Computed values

Crystal & Symmetry & Method & Hydrogenic donor binding energy [meV] & Effective Bohr radius of a hydrogenic donor [angstrom] & Static relative permittivity ε$_{r}$ screening a point charge \\
\hline
zinc-blende CdTe & F-43m & r2SCAN+rVV10 & 11.7 & 58.7 & 10.5 \\